compound	case	method	remark	area-normalised count of contacts from film zirconium to electrode molybdenum [per nm²]	shortest Zr(film)–Mo(electrode) distance [Å]	⟨d⟩ of Zr(film)–Mo(electrode) contacts [Å]
a shorted capacitor of polar (Pca21) Hf0.5Zr0.5O2 (001) between Mo(110) electrodes	8 cation planes thick, ordered alloy, bcc Mo strained to fit the film, abrupt single-domain model, polarization counted from cubic fluorite, with Nb in place of all the outermost cations and 1/2 O added for each outermost cation at its top interface, polarized away from the top interface, at the interface that the polarization points toward	r2SCAN+rVV10	not checked against measurements; the film reconstructed here	13.9	2.81	3.19